Calculated properties

According to GGA-PBEsol, Ga2BP3 (space group Imm2) (+3% biaxial strain in the (001) plane) has a cell length a of 3.696 Å, a unit-cell parameter b of 11.18 Å, a lattice constant c of 5.081 Å, a mass density of 3.848 g/cm³, an average nearest-neighbour interatomic distance of 2.127 Å and a shortest Ga nearest-neighbour distance of 2.334 Å.